* hydroxylated α-cristobalite SiO2(101) (4.9 OH/nm², single silanols), etch step (*CH2)(*O)2SiF + HF(g) + HF(g) → (*CH2)(*O)SiF2 + *OH + HF(g) (HF breaking the Si-O back bond, with a second HF as the proton's relay; CH2 in place of one of the site's O neighbours), lateral cell size: 1.63 nm²: rev-vdW-DF2//r2SCAN+rVV10 (remark: not checked against measurements) total adsorption energy of the two co-adsorbed reactants (negative for exothermic adsorption) -1.29 eV, ΣE(isolated products) − ΣE(isolated reactants) 0.19 eV, reaction energy ΔE at the most favourable site found (isolated reactants to isolated products) -0.33 eV, relative energy of the adsorbed product state (separated reactants = 0) -0.32 eV
* hydrogen-terminated silicon (110) with one Si-H bond per top-layer atom, etch step (*Si)(*SiH)SiF2 + HF(g) + NH3(g) → (*Si)SiF3 + *SiH2 + NH3(g) (HF breaking the Si-Si chain bond, with NH3 as the proton's relay; once the site has reacted with 1 HF), lateral cell size: 1.25 nm²: HSE06-D3(BJ)//r2SCAN+rVV10 (remark: not checked against measurements) total adsorption energy of the two co-adsorbed reactants (negative for exothermic adsorption) -0.92 eV, ΣE(isolated products) − ΣE(isolated reactants) -0.69 eV, relative energy of the adsorbed product state (separated reactants = 0) -0.89 eV, desorption energy E_des of the volatile product 0.19 eV
* hydrogen-terminated germanium (110) with one Ge-H bond per top-layer atom, etch step (*Ge)(*GeH)2GeH + HF(g) + H2O(g) → (*Ge)(*GeH)2GeF + H2(g) + H2O(g) (HF replacing H, with H2O as the proton's relay), lateral cell size: 1.36 nm²: rev-vdW-DF2//r2SCAN+rVV10 (remark: not checked against measurements) total adsorption energy of the two co-adsorbed reactants (negative for exothermic adsorption) -0.63 eV, ΣE(isolated products) − ΣE(isolated reactants) -0.44 eV, relative energy of the adsorbed product state (separated reactants = 0) -0.79 eV, ΔE_des for removal of both gas-phase products 0.35 eV
* (0001)-oriented β-Si3N4 capped with F and NH at respective areal densities of 6.0 and 6.0 per nm², etch step (*N)2(*NH)SiF + HF(g) + H2O(g) → (*N)2SiF2···*NH2 + H2O(g) (HF adding across the Si-N back bond (to *NH), with H2O as the proton's relay), lateral cell size: 1.50 nm²: rev-vdW-DF2//r2SCAN+rVV10 (remark: not checked against measurements) total adsorption energy of the two co-adsorbed reactants (negative for exothermic adsorption) -0.93 eV, ΣE(isolated products) − ΣE(isolated reactants) 0.23 eV, relative energy of the adsorbed product state (separated reactants = 0) -0.03 eV, desorption energy E_des of the volatile product 0.26 eV
* Si0.5Ge0.5(100), with OH on each dimer's Si and H on its Ge, on alternate sides of the row, etch step (*Ge)(*GeH)(*Si)Si(OH) + H2O(g) + H2O(g) → (*Ge)(*Si)Si(OH)2 + *GeH2 + H2O(g) (H2O breaking the Si-Ge dimer bond, with a second H2O as the proton's relay), at the Si that starts bonded to O at 1.66, Si at 2.36, Ge at 2.40 and Ge at 2.46 Å, whose 2.46 Å bond breaks, 1.22 nm² cell: r2SCAN+rVV10 (remark: not checked against measurements; one random arrangement of the alloy) total adsorption energy of the two co-adsorbed reactants (negative for exothermic adsorption) -1.30 eV, ΣE(isolated products) − ΣE(isolated reactants) -1.10 eV, relative energy of the adsorbed product state (separated reactants = 0) -1.73 eV, desorption energy E_des of the volatile product 0.63 eV